DFT (r2SCAN) gives tin at the titanium position (site 2 of 3) in SrPb₂Ti₃O₉ (Pm) (1 of 6 replaced) an energy of substitution of 5.02 eV. DFT (r2SCAN) gives BaZnGe (Cmcm) a unit-cell parameter a of 4.423 angstrom, a unit-cell parameter b of 7.670 angstrom, a unit-cell parameter c of 9.772 angstrom, a D_calc of 5.517 g/cc, a mean distance to the closest neighbouring atom of 2.878 angstrom and a mean separation ⟨d⟩ between zinc and its 3 closest neighbors of 2.555 angstrom. MACE-MPA-0 (machine-learned potential) gives PbSn₄S₅ (I4) a ΔEf of -0.43 eV atom⁻¹. DFT (PBEsol) predicts that BaSrMg₂Bi₄(100) (I4mm) (thickness t = 4.6 Å) has an ionization potential of 4.02 eV. DFT (r2SCAN) gives bismuth at the antimony position in Ca₂Au₂PSb (P3m1) (1 of 9 replaced) (remark: doubtful) a mean density of states in a window of roughly ±0.4 eV centred on EF of 0.213 states/eV per atom. hybrid DFT (HSE06) gives LiSn₃BiTe₅(11-20) (R3m) (thickness t = 6.6 Å) an ionization potential of 4.93 eV. r2SCAN+rVV10 predicts that Se substituting for S (3-fold site) in LiMn3S4F2 (P-3m1) (1 in 12) has a mean density of states in a window of roughly ±0.4 eV centred on EF of 0.246 states/eV per atom, a spin polarization P close to the Fermi level of 96.03 %, a net spin magnetisation per cell of 36 Bohr magnetons and a highest spin magnetic moment among all atomic sites of 4.319 Bohr magnetons. DFT (PBEsol) predicts that lead at the indium position (site 2 of 3) in In₃Ga₄AlN₈ (R3m) (1 of 9 replaced) has an energy of substitution of 2.15 eV.